Simulation summary

1. wurtzite AlN (P63mc), C on N's site next to Y on Al's site, in its lowest form at each charge: DD-r2SCAN (remark: not checked against measurements) relaxation volume in charge state 0 15.5 Å3, dE_f/dε for biaxial strain in the (001) plane, tension positive, q = 0 -437 meV/%, strain derivative of the defect formation energy under uniaxial tension along [100], charge state 0 -156 meV/%
2. gas-phase dissociative ionization e⁻ + SeMe(OSiMe3) → Se(OSiMe3)⁺ + CH3 + 2 e⁻: r2SCAN-D4//ωB97X-D3(BJ) (remark: not checked against measurements) minimum energy thermochemically required for the reaction at 0 K 10.29 eV
3. shorted FeCAP made of (001)-oriented Pca21 Hf0.5Zr0.5O2 and (111)-oriented, titanium-terminated TiN electrodes, 8 cation planes thick, ordered alloy, rock-salt TiN strained to fit the film, abrupt single-domain model, polarization counted from cubic fluorite, with Sc in place of all the outermost cations and 1/2 O removed for each outermost cation at its top interface, polarized toward the top interface: RPBE on r2SCAN+rVV10 geometries (remark: the same calculation in HSE06 missed its lab check; electrons in the film probably pin an interface's barrier; the film became distorted at an interface) EC − EF at the interface that the polarisation points away from 0.73 eV, electron Schottky barrier height with polarization pointing toward the interface 0.33 eV, hole SBH at the interface on the tail side of the polarization vector 3.41 eV, p-type Schottky barrier with polarisation pointing towards the interface 3.81 eV
4. the reaction CHN(C)CHCHN* → CHCHN* + CHNC* on Co/Si-terminated CoSi2(110): optB88-vdW//rev-vdW-DF2 (remark: not checked against measurements; the surface itself rearranges) reaction energy for separately adsorbed reactants and products -0.31 eV
5. N2O on Cl-precovered Mo(110) (8.9 Cl/nm²), 1.12 nm² cell: r2SCAN+rVV10//rev-vdW-DF2 (remark: a rough estimate, and no saddle) energy barrier for the molecule to penetrate the adlayer, relative to the gas phase 0.38 eV
6. SiHCl3* scission to SiCl3* + H* over Ni-terminated δ-phase Ni2Si (100) (lattice axes b < a < c) carrying 2.9 preadsorbed PF3 per nm², 1.05 nm² cell: RPBE//rev-vdW-DF2 (remark: the layer rearranges into a higher form than its reference, and a lower one may exist; an adsorbed state may be short-lived; it may split as it lands; the reactant is unbound in this method, so this means little) Ea from the adsorbed reactant 0.04 eV
7. BH(CH3)2 + H2 → BH2CH3 + CH4 (gas-phase protonolysis): transition-state theory with Eckart tunneling on PW6B95-D3(BJ)//ωB97X-D3(BJ) (remark: the same calculation in ωB97M-V missed its lab check on rates) log10 of the high-pressure-limit rate constant (cm³ molecule⁻¹ s⁻¹) at 100 °C -25.7, log10 of the high-pressure-limit rate constant (cm³ molecule⁻¹ s⁻¹) at 200 °C -23.0, log10 of the high-pressure-limit rate constant (cm³ molecule⁻¹ s⁻¹) at 300 °C -21.2, log10 of the high-pressure-limit rate constant (cm³ molecule⁻¹ s⁻¹) at 400 °C -19.9
8. amorphous mixed oxide of indium, gallium and zinc in the atomic proportions 1:1:4, Zn atom (bonded to 4 O; 3.98 Å from the defect) at an O vacancy holding one H (charge +1; as H on metal; the missing O was bonded to 1 In and 2 Zn; nearest metals Zn at 1.7 Å, Zn at 1.7 Å, Zn at 2.8 Å, In at 3.0 Å and In at 3.3 Å): DFT (r2SCAN) (remark: not checked against measurements; a learned potential made the glass; includes a lasting rearrangement of the glass; without the cell's charged background, about 0.2 eV higher per unit of positive charge; with the core hole its sign may differ) initial-state ΔBE(Zn 1s) vs. the Zn mean in the defect-free film 0.11 eV, defect-induced initial-state shift in the Zn 1s binding energy of the same atom -0.27 eV
9. Cl_Si substitutional defect at the coincidence-site-lattice interface of Si-terminated CoSi2(111) and Ru(0001), one solute atom per 0.86 nm², matched at 7:13 surface cells, rotated by 5.2°, Ru strained by 2% and 2%: DFT-PBEsol (remark: not checked against measurements; an idealized interface, with no sites tried inside the Ru) energy change on moving the solute from a substitutional site in bulk CoSi2 to the most stable segregation site -0.25 eV
10. Mo(OH)3Cl2 + H2O → Mo(OH)4Cl + HCl (gas-phase protonolysis): transition-state theory with Eckart tunneling on CCSD(T)//ωB97X-D3(BJ) (remark: the same calculation in ωB97M-V missed its lab check on rates; its basis overbinds saddles with such heavy atoms, so the barrier is probably too low) log10 of the high-pressure-limit rate constant (cm³ molecule⁻¹ s⁻¹) at 100 °C -17.1, log10 of the high-pressure-limit rate constant (cm³ molecule⁻¹ s⁻¹) at 200 °C -16.4, log10 of the high-pressure-limit rate constant (cm³ molecule⁻¹ s⁻¹) at 300 °C -15.9, log10 of the high-pressure-limit rate constant (cm³ molecule⁻¹ s⁻¹) at 400 °C -15.6
11. amorphous mixed oxide of indium, gallium and zinc in the atomic proportions 1:4:1, Ga atom (bonded to 4 O; 3.76 Å from the defect) at an O vacancy holding one H (charge +1; as H on metal; the missing O was bonded to 2 Ga and 1 Zn; nearest metals Ga at 1.7 Å, Ga at 2.2 Å, Zn at 2.7 Å, Ga at 2.9 Å and Ga at 3.5 Å): DFT (r2SCAN) (remark: such values missed their lab check; a learned potential made the glass; the sign means little, as η is near 1) ⁷¹Ga QCC (C_Q) 19.2 MHz, quadrupolar asymmetry parameter ηQ 0.93
12. wurtzite zinc oxide (P63mc), S dopant on an O site neighboring a N dopant on an O site, charge +2, spin 1/2, about C1 symmetry, nucleus: O with 4 Zn at 1.96 to 1.99 Å, 3.05 Å from the atom with the most spin: hybrid DFT (HSE06) ¹⁷O isotropic hyperfine coupling constant -6.96 MHz, ¹⁷O dipolar hyperfine coupling T (A∥ = a_iso + 2T) -4.19 MHz, ¹⁷O quadrupole coupling constant -0.39 MHz, electric field gradient asymmetry parameter 0.07, atomic spin population (Voronoi partitioning) 0.024 electrons, l = 0 projected spin population in the atom's PAW sphere 0.001 electrons
13. baddeleyite-type hafnium oxide, Se dopant on an O site, threefold O site, neutral, Se relaxed off the site, 1e20 defects/cm³: r2SCAN + T-matrix and Boltzmann transport (remark: this method missed its lab check; the host's anharmonic force constants fit less well than usual) ⟨τph-def⁻¹⟩ at 1.5 THz (IFC perturbation only) 3.9 ns⁻¹, ⟨τph-def⁻¹⟩ at 2 THz (IFC perturbation only) 17 ns⁻¹, ⟨τph-def⁻¹⟩ at 3 THz (IFC perturbation only) 67 ns⁻¹, ⟨τph-def⁻¹⟩ at 4 THz (IFC perturbation only) 77 ns⁻¹, ⟨τph-def⁻¹⟩ at 6 THz (IFC perturbation only) 130 ns⁻¹, ⟨τph-def⁻¹⟩ at 8 THz (IFC perturbation only) 140 ns⁻¹
14. alpha-cristobalite SiO2 (101) surface carrying 4.9 × 10¹⁴ single silanols/cm², band of the O-H stretch of weakly hydrogen-bonded OH bonded to Si (the higher in wavenumber of 2 such; 2 modes per cell) at the reacting site after the step O-MoOCl3* + H → O-MoOCl2* + HCl (earlier: MoOCl4 binds at O-H and loses Cl as HCl), 1.6 nm² cell: DFT-PBEsol (remark: the product may have lower forms) d_avg of the bonds involved in the stretching mode 0.980 angstrom
15. vapor-phase SiF2 insertion into a bond of MoI4 producing Mo(SiF2I)I3: ωB97M-V//ωB97X-D3(BJ) (remark: this method missed its lab check on transition metals' reaction enthalpies) molar reaction enthalpy ΔrH at T = 298 K -114.5 kJ mol⁻¹, Gibbs free energy of the products relative to the reactants at 100 °C and 1 bar -54.0 kJ mol⁻¹, Gibbs free energy of the products relative to the reactants at 200 °C and 1 bar -37.2 kJ mol⁻¹, Gibbs free energy of the products relative to the reactants at 300 °C and 1 bar -20.5 kJ mol⁻¹, Gibbs free energy of the products relative to the reactants at 400 °C and 1 bar -3.9 kJ mol⁻¹
16. SiH2CH2CHCH2(ads) → SiHCH2CHCH2(ads) + H(ads) on NiSi(010) (Ni/Si termination, b < a < c): harmonic transition-state theory on r2SCAN+rVV10//rev-vdW-DF2 (remark: the same calculation in rev-vdW-DF2 missed its lab check on barriers) log10 of the rate constant of the forward reaction in s⁻¹ at 200 °C 11.2, log10 of the rate constant of the forward reaction in s⁻¹ at 300 °C 11.6, log10 of the rate constant of the forward reaction in s⁻¹ at 400 °C 11.9, log₁₀(k_−1/s⁻¹), reverse step, per site with θ = 1 for each reacting adsorbate, T = 300 °C 8.6